Calculated properties

Within B2GP-PLYP-D3(BJ)//ωB97X-D3(BJ), the gas-phase dissociation ZnEtCl → ZnEt + Cl (remark: not checked against measurements) is found to have a D_0 of 4.57 eV.
Within CCSD(T)//ωB97X-D3(BJ), the gas-phase dissociation GeMe2(NH2)2 → GeMe2(NH2) + NH2 (remark: not checked against measurements) is found to have a D_0 of 3.80 eV.
the gas-phase dissociation MgCl(SMe) → Mg(SMe) + Cl was studied in B2GP-PLYP-D3(BJ)//ωB97X-D3(BJ) (remark: not checked against measurements), where its D_0 equals 4.69 eV.
the gas-phase dissociation ZrCl4(SMe2) → ZrCl3(SMe2) + Cl was studied in r2SCAN-D4//ωB97X-D3(BJ) (remark: not checked against measurements), where its D_0 equals 4.75 eV.
Within CCSD(T)//ωB97X-D3(BJ), the dissociation of gaseous Ge(SH)2 into Ge(SH) and SH (remark: not checked against measurements) is found to have a D_0 of 3.24 eV.
the gas-phase dissociation Cu(PF3) → Cu + PF3 was studied in PBE0-D3(BJ)//ωB97X-D3(BJ) (remark: not checked against measurements), where its D_0 equals 0.33 eV.
the gas-phase dissociation WO2Br2 → WO2Br + Br was studied in PBE0-D3(BJ)//ωB97X-D3(BJ) (remark: not checked against measurements), where its D_0 equals 4.00 eV.
Within B2GP-PLYP-D3(BJ)//ωB97X-D3(BJ), the gas-phase dissociation TaCl3Br → TaCl3 + Br (remark: not checked against measurements; a ground state's spin is unsure) is found to have a D_0 of 3.78 eV.
the gas-phase dissociation IrCp(C2H4) → Ir(C2H4) + Cp was studied in B2GP-PLYP-D3(BJ)//ωB97X-D3(BJ) (remark: not checked against measurements), where its D_0 equals 4.05 eV.
Within CCSD(T)//ωB97X-D3(BJ), cleavage of the In(OH)–O bond in gas-phase InO(OH) (remark: not checked against measurements) is found to have a D_0 of 2.39 eV.
cleavage of the CFBrCF–F bond in gas-phase C2F3Br (parent molecule: bromotrifluoroethylene) was studied in ωB97M-V//ωB97X-D3(BJ) (remark: not checked against measurements), where its D_0 equals 5.47 eV.
the gas-phase dissociation ZrCl(OEt) → ZrCl + OEt was studied in CCSD(T)//ωB97X-D3(BJ) (remark: not checked against measurements; a ground state's spin is unsure; a structure keeps a stray imaginary mode), where its D_0 equals 5.45 eV.
cleavage of the SeO–O bond in gas-phase SeO2 was studied in CCSD(T)//ωB97X-D3(BJ) (remark: not checked against measurements), where its D_0 equals 4.22 eV.
Within CCSD(T)//ωB97X-D3(BJ), the gas-phase dissociation Te(tBu)2 → Te(tBu) + tBu (remark: not checked against measurements) is found to have a D_0 of 1.99 eV.
the gas-phase dissociation H2NCH2CH2NH2 → NH2CH2CH2NH + H (parent molecule: ethylenediamine) was studied in CCSD(T)//ωB97X-D3(BJ) (remark: not checked against measurements), where its D_0 equals 4.21 eV.
cleavage of the BF2(NH3)–F bond in gas-phase BF3(NH3) was studied in B2GP-PLYP-D3(BJ)//ωB97X-D3(BJ) (remark: not checked against measurements), where its D_0 equals 7.32 eV.
cleavage of the AuBr2–Br bond in gas-phase AuBr3 was studied in CCSD(T)//ωB97X-D3(BJ) (remark: not checked against measurements; includes a large, rough spin-orbit shift), where its D_0 equals 0.93 eV.
Within ωB97M-V//ωB97X-D3(BJ), cleavage of the AlBrI–I bond in gas-phase AlBrI2 (remark: not checked against measurements) is found to have a D_0 of 3.33 eV.
Within PBE0-D3(BJ)//ωB97X-D3(BJ), the gas-phase dissociation RhCp(CO)(SMe2) → RhCp(CO) + Me2S (remark: not checked against measurements; a ground state's spin is unsure) is found to have a D_0 of 1.81 eV.
the gas-phase dissociation SnH3Ph → SnH3 + Ph was studied in CCSD(T)//ωB97X-D3(BJ) (remark: not checked against measurements), where its D_0 equals 3.37 eV.
cleavage of the RhCl2–F bond in gas-phase RhFCl2 was studied in B2GP-PLYP-D3(BJ)//ωB97X-D3(BJ) (remark: not checked against measurements), where its D_0 equals 2.91 eV.
the gas-phase dissociation AuCl(PF3) → Au(PF3) + Cl was studied in B2GP-PLYP-D3(BJ)//ωB97X-D3(BJ) (remark: not checked against measurements), where its D_0 equals 4.51 eV.
Within ωB97M-V//ωB97X-D3(BJ), the gas-phase dissociation SnMe2(iPr) → SnMe2 + iPr (remark: not checked against measurements) is found to have a D_0 of 1.33 eV.
the gas-phase dissociation tBuCOOH → (CH3)2CC(O)OH + CH3 (parent molecule: pivalic acid) was studied in ωB97M-V//ωB97X-D3(BJ) (remark: not checked against measurements), where its D_0 equals 3.31 eV.